We ran r2SCAN on Rb2SiP4O13 (P-1, No. 2) and found that its strongest infrared line is 916 cm-1, its strongest infrared line's intensity is 1741 km/mol, its total infrared intensity is 13393 km/mol and its highest polar longitudinal frequency is 1339 cm-1.
We ran r²SCAN+rVV10 and r²SCAN on PdSiS3 (C2/m, No. 12) and found that its strongest infrared line is 449 cm-1, its strongest infrared line's intensity is 581 km/mol, its total infrared intensity is 1201 km/mol and its highest polar longitudinal frequency is 582 cm-1.
We ran r2SCAN on Na4MoO2N2 (P-1, No. 2) and found that its strongest infrared line is 809 cm-1, its strongest infrared line's intensity is 1329 km/mol, its total infrared intensity is 4224 km/mol and its highest polar longitudinal frequency is 935 cm-1.
We ran r²SCAN+U and HSE06 on Mn3Cr2Ge3O12 (Ia-3d) and found that its strongest infrared line is 711 cm-1, its strongest infrared line's intensity is 3024 km/mol, its total infrared intensity is 13618 km/mol and its highest polar longitudinal frequency is 824 cm-1.
When Li2CN2 (I4/mmm) is calculated with r2SCAN, the strongest infrared line is 2058 cm-1, the strongest infrared line's intensity is 2656 km/mol, the total infrared intensity is 4095 km/mol and the highest polar longitudinal frequency is 2215 cm-1.
When SrAl2Te4 (P4/nbm) is calculated with r²SCAN+rVV10 and r²SCAN, the strongest infrared line is 288 cm-1, the strongest infrared line's intensity is 942 km/mol, the total infrared intensity is 1955 km/mol and the highest polar longitudinal frequency is 370 cm-1.
When BaAg2SnSe2S2 (C2, No. 5) is calculated with r²SCAN+rVV10 and r²SCAN, the strongest infrared line is 344 cm-1, the strongest infrared line's intensity is 300 km/mol, the total infrared intensity is 1570 km/mol and the highest polar longitudinal frequency is 361 cm-1.
When Th(HSO4)2(SO4) (P-1, No. 2) is calculated with r2SCAN, the strongest infrared line is 2566 cm-1, the strongest infrared line's intensity is 3702 km/mol, the total infrared intensity is 18948 km/mol and the highest polar longitudinal frequency is 3561 cm-1.
We ran r2SCAN on Be2PN3 (Cmc21, No. 36) and found that its strongest infrared line is 726 cm-1, its strongest infrared line's intensity is 1626 km/mol, its total infrared intensity is 6970 km/mol and its highest polar longitudinal frequency is 1199 cm-1.
We ran r²SCAN+U and HSE06 on Cr(SO4)F (P-1, No. 2) and found that its strongest infrared line is 1102 cm-1, its strongest infrared line's intensity is 1677 km/mol, its total infrared intensity is 6031 km/mol and its highest polar longitudinal frequency is 1261 cm-1.
We ran r2SCAN on BaYAgF6 (P-31c, No. 163) and found that its strongest infrared line is 370 cm-1, its strongest infrared line's intensity is 783 km/mol, its total infrared intensity is 2224 km/mol and its highest polar longitudinal frequency is 459 cm-1.
We ran r2SCAN on Mg14CdZnO16 (P4/mmm, No. 123) and found that its strongest infrared line is 350 cm-1, its strongest infrared line's intensity is 5849 km/mol, its total infrared intensity is 19377 km/mol and its highest polar longitudinal frequency is 709 cm-1.
When AgAlTeS (I212121, No. 24) is calculated with r²SCAN+rVV10 and r²SCAN, the strongest infrared line is 422 cm-1, the strongest infrared line's intensity is 339 km/mol, the total infrared intensity is 1294 km/mol and the highest polar longitudinal frequency is 455 cm-1.
We ran r2SCAN on AuV3O9 (C2/c, No. 15) and found that its strongest infrared line is 722 cm-1, its strongest infrared line's intensity is 4591 km/mol, its total infrared intensity is 18853 km/mol and its highest polar longitudinal frequency is 1060 cm-1.
When RbErZnTe3 (Cmcm, No. 63) is calculated with r²SCAN+rVV10 and r²SCAN, the strongest infrared line is 106 cm-1, the strongest infrared line's intensity is 233 km/mol, the total infrared intensity is 776 km/mol and the highest polar longitudinal frequency is 198 cm-1.
When anti-K2NiF4-type Ca4As2O is calculated with r2SCAN, the strongest infrared line is 429 cm-1, the strongest infrared line's intensity is 1373 km/mol, the total infrared intensity is 4053 km/mol and the highest polar longitudinal frequency is 471 cm-1.